First-principles data

According to PBE0-D3(BJ)//ωB97X-D3(BJ), the gas-phase dissociative electron attachment e⁻ + GaCl(NEt2) → GaCl + NEt2⁻ (remark: not checked against measurements) has a thermochemical onset at 0 K of 0.22 eV.
According to r2SCAN-D4//ωB97X-D3(BJ), the gas-phase reaction e + GaF2(OH) → GaF(OH) + F⁺ + 2e (remark: not checked against measurements) has a thermochemical onset at 0 K of 22.65 eV.
At the PBE0-D3(BJ)//ωB97X-D3(BJ) level, the electron-induced ion-pair dissociation of gaseous GaH(PH3) into PH3⁺ and GaH⁻ (remark: not checked against measurements) shows a thermochemical onset at 0 K of 9.83 eV.
According to PBE0-D3(BJ)//ωB97X-D3(BJ), the gas-phase negative-ion formation process AuBr + e⁻ → Br + Au⁻ (remark: not checked against measurements; includes a large, rough spin-orbit shift) has a thermochemical onset at 0 K of 0.55 eV.
According to PBE0-D3(BJ)//ωB97X-D3(BJ), the gas-phase reaction e + Co(SiH3)(CO)2 → CO⁺ + Co(SiH3)(CO) + 2e (remark: not checked against measurements; a ground state's spin is unsure) has a thermochemical onset at 0 K of 14.98 eV.
At the B2GP-PLYP-D3(BJ)//ωB97X-D3(BJ) level, dissociative electron attachment to gas-phase Zn(NiPr2) giving NiPr2⁻ and Zn (remark: not checked against measurements) shows a thermochemical onset at 0 K of -0.18 eV.
According to r2SCAN-D4//ωB97X-D3(BJ), dissociative electron ionisation of an isolated W(C2H4)(CO)5 molecule into W(CO)5⁺, neutral C2H4 and 2 outgoing electrons (remark: not checked against measurements) has a thermochemical onset at 0 K of 9.96 eV.
At the PBE0-D3(BJ)//ωB97X-D3(BJ) level, IrF2⁺ formation from gas-phase IrOF2 (e⁻ + IrOF2 → IrF2⁺ + O + 2e⁻) (remark: not checked against measurements) shows a thermochemical onset at 0 K of 14.57 eV.